Simulation summary

| crystal | space group | case | theory | r²SCAN adsorption energy E_ads of molecularly adsorbed H2 [eV] |
|---|---|---|---|---|
| AlFe2B2 MAB phase | - | (111) slab | r²SCAN | -0.51 |
| orthorhombic Ag4Nd3Si4 | Immm, #71 | (121) slab | r²SCAN | -0.18 |
| B2 AlRh | - | (110) slab | r²SCAN | -0.57 |
| V-phase Ni4Ti4Si7 | - | (100) slab | r²SCAN | -0.41 |
| Ru2AuAl3 | Cmmm | (100) surface | r²SCAN | -0.96 |
| orthorhombic Ni2LaAsN | Cmcm, #63 | (112) slab | r²SCAN | -0.10 |
| cubic InLa3C | Pm-3m, #221 | (100) slab | r²SCAN | -0.13 |
| tetragonal AlFe2Si3 | P4/nmm, #129 | (201) slab | r²SCAN | -0.69 |